DFT results

[r2SCAN+rVV10] triclinic Fe₂(S₂)(SO₄)₂·22H₂O(001) surface (P1̄, #2): γ_surf = 0.27 J/m^2